Formula, Symmetry, System, Theory, Remark, Result
C4 Hf2 Si1 Ti1, P3m1, "(11-20) surface plane, 5.1 Å film", HSE06, -, nearest-neighbor distance averaged over all atoms 1.942 Å; film thickness measured between the outermost atomic centers 3.585 Å; minimum nearest-neighbour distance 1.679 Å
Mg1 Pb2 S2 Se1, P-3m1, "(11-20) surface plane, 8.1 Å film", HSE06, -, nearest-neighbor distance averaged over all atoms 2.614 Å; film thickness measured between the outermost atomic centers 6.658 Å; minimum nearest-neighbour distance 2.448 Å
As3 B2 In2 Sb1, Cm, "(010) surface plane, 9.3 Å film", r2SCAN, -, nearest-neighbor distance averaged over all atoms 2.241 Å; film thickness measured between the outermost atomic centers 8.523 Å; minimum nearest-neighbour distance 2.016 Å
Li1 Pb1 Yb1, -, "(11-20)-oriented film, about 10 Å thick, with Na for the outermost Li", PBEsol, -, nearest-neighbor distance averaged over all atoms 2.938 Å; distance between the outermost atomic planes 9.283 Å; distance from a substituent to the closest unsubstituted atom of the slab 3.019 Å
Ti3Sn, -, "(110) film, about 10 Å thick, with In for the outermost Sn", PBEsol, -, nearest-neighbor distance averaged over all atoms 2.834 Å; distance between the outermost atomic planes 8.558 Å; distance from a substituent to the closest unsubstituted atom of the slab 2.944 Å
C1 N4 Sc5, I4/m, "(001) surface plane, 4.5 Å film", r2SCAN, -, nearest-neighbor distance averaged over all atoms 2.159 Å; film thickness measured between the outermost atomic centers 2.297 Å; minimum nearest-neighbour distance 2.142 Å
MnAuAg, I4mm, "(110) surface, 9.4 Å film", r2SCAN, -, nearest-neighbor distance averaged over all atoms 2.763 Å; film thickness measured between the outermost atomic centers 7.179 Å; minimum nearest-neighbour distance 2.742 Å
B1 C1 Co1 Zr1, -, "(100)-oriented film, about 10 Å thick (on the ordered crystal's own axes), with Mn for the outermost Co", PBEsol, -, nearest-neighbor distance averaged over all atoms 1.814 Å; distance between the outermost atomic planes 8.760 Å; distance from a substituent to the closest unsubstituted atom of the slab 2.117 Å
Bi3 Ca2 In2, C2/m, "(001) surface plane, 10.5 Å film", r2SCAN, -, nearest-neighbor distance averaged over all atoms 3.096 Å; film thickness measured between the outermost atomic centers 8.887 Å; minimum nearest-neighbour distance 3.025 Å
Ni3 V1, -, "(10-10)-oriented film, about 8 Å thick, with Cu for the outermost Ni", PBEsol, -, nearest-neighbor distance averaged over all atoms 2.379 Å; distance between the outermost atomic planes 7.076 Å; distance from a substituent to the closest unsubstituted atom of the slab 2.460 Å
Hf2RuRh, P4/mmm, "(110) surface, 6.8 Å film", r2SCAN, -, nearest-neighbor distance averaged over all atoms 2.728 Å; film thickness measured between the outermost atomic centers 4.627 Å; minimum nearest-neighbour distance 2.654 Å
P2 Pd1 S6, C2, "isolated sheet, 3 layers", HSE06+D3, -, nearest-neighbor distance averaged over all atoms 2.060 Å; distance between the outermost atomic planes 16.43 Å; average layer-to-layer distance 6.638 Å
Ni4Au2Si7, -, "(001) film, about 8 Å thick, with Pd for the outermost Ni", PBEsol, -, nearest-neighbor distance averaged over all atoms 2.343 Å; distance between the outermost atomic planes 6.369 Å; distance from a substituent to the closest unsubstituted atom of the slab 2.354 Å
MgZr5Zn4, P4/mmm, "(101) surface, 9.7 Å film", r2SCAN, -, nearest-neighbor distance averaged over all atoms 2.841 Å; film thickness measured between the outermost atomic centers 8.949 Å; minimum nearest-neighbour distance 2.754 Å
ordered Ti2CGe0.5Sn0.5, P-6m2, "(11-20) surface plane, 7.8 Å film", r2SCAN, -, nearest-neighbor distance averaged over all atoms 2.227 Å; film thickness measured between the outermost atomic centers 6.699 Å; minimum nearest-neighbour distance 1.998 Å
As2 Hf1 Mn4, P4_2/mnm, "(001) surface plane, 9.4 Å film", PBEsol, doubtful, nearest-neighbor distance averaged over all atoms 2.414 Å; film thickness measured between the outermost atomic centers 8.142 Å; minimum nearest-neighbour distance 2.290 Å
Au1 Ga1 Zr1, P6_3mc, "(11-20) surface plane, 8.7 Å film", r2SCAN, -, nearest-neighbor distance averaged over all atoms 2.681 Å; film thickness measured between the outermost atomic centers 7.003 Å; minimum nearest-neighbour distance 2.514 Å
Heusler MnFe2Al, Fm-3m, "(110) surface plane, 6.0 Å film", PBEsol, not the ground state, nearest-neighbor distance averaged over all atoms 2.395 Å; film thickness measured between the outermost atomic centers 4.383 Å; minimum nearest-neighbour distance 2.369 Å
ordered Hg0.5Zn0.5Se0.5Te0.5, Pmn2_1, "(110) surface plane, 7.7 Å film", r2SCAN, -, nearest-neighbor distance averaged over all atoms 2.499 Å; film thickness measured between the outermost atomic centers 6.688 Å; minimum nearest-neighbour distance 2.255 Å
α′-Ag3In, Pm-3m, "(111) surface, 4.8 Å film", r2SCAN, -, nearest-neighbor distance averaged over all atoms 2.958 Å; film thickness measured between the outermost atomic centers 2.770 Å; minimum nearest-neighbour distance 2.955 Å
Cu5Al2, R-3m, "(10-11) surface, 11.5 Å film", r2SCAN, -, nearest-neighbor distance averaged over all atoms 2.479 Å; film thickness measured between the outermost atomic centers 10.48 Å; minimum nearest-neighbour distance 2.430 Å
HfZrNb2N4, P3m1, "(11-20) surface, 4.6 Å film", r2SCAN, -, nearest-neighbor distance averaged over all atoms 2.053 Å; film thickness measured between the outermost atomic centers 3.040 Å; minimum nearest-neighbour distance 1.970 Å
As2 Nb3 P1, Imm2, "(010) surface plane, 5.1 Å film", r2SCAN, -, nearest-neighbor distance averaged over all atoms 2.522 Å; film thickness measured between the outermost atomic centers 3.694 Å; minimum nearest-neighbour distance 2.453 Å
Co1 Mo2 W2, Cm, "(010) surface plane, 6.3 Å film", r2SCAN, -, nearest-neighbor distance averaged over all atoms 2.526 Å; film thickness measured between the outermost atomic centers 4.453 Å; minimum nearest-neighbour distance 2.506 Å
B1 Ga1 P2, P3m1, "(11-20) surface plane, 3.5 Å film", HSE06, -, nearest-neighbor distance averaged over all atoms 2.014 Å; film thickness measured between the outermost atomic centers 2.645 Å; minimum nearest-neighbour distance 1.847 Å
Co4Pt5Ni4, I4/m, "(101) surface, 10.2 Å film", r2SCAN, -, nearest-neighbor distance averaged over all atoms 2.480 Å; film thickness measured between the outermost atomic centers 9.911 Å; minimum nearest-neighbour distance 2.411 Å
strontium zinc oxide, P3_121, "(10-10) surface plane, 11.4 Å film", HSE06, -, nearest-neighbor distance averaged over all atoms 2.026 Å; film thickness measured between the outermost atomic centers 10.42 Å; minimum nearest-neighbour distance 1.831 Å
K2PdF3Br, Amm2, "(010) surface, 19.8 Å film", HSE06, -, nearest-neighbor distance averaged over all atoms 2.244 Å; film thickness measured between the outermost atomic centers 18.86 Å; minimum nearest-neighbour distance 1.952 Å
La1 Ni1 Rh1 Si2, I-4m2, "(100) surface plane, 4.1 Å film", r2SCAN, -, nearest-neighbor distance averaged over all atoms 2.397 Å; film thickness measured between the outermost atomic centers 2.739 Å; minimum nearest-neighbour distance 2.277 Å
Pt1 Sn2, P2_1/c, "(010) surface plane, 13.1 Å film", r2SCAN, -, nearest-neighbor distance averaged over all atoms 2.646 Å; film thickness measured between the outermost atomic centers 11.39 Å; minimum nearest-neighbour distance 2.615 Å
ScPtSn, P63mc, "(11-20) surface, 9.0 Å film", r2SCAN, -, nearest-neighbor distance averaged over all atoms 2.637 Å; film thickness measured between the outermost atomic centers 7.363 Å; minimum nearest-neighbour distance 2.561 Å
CoNiCu3Al5, P4mm, "(110) surface, 8.2 Å film", r2SCAN, -, nearest-neighbor distance averaged over all atoms 2.479 Å; film thickness measured between the outermost atomic centers 6.382 Å; minimum nearest-neighbour distance 2.375 Å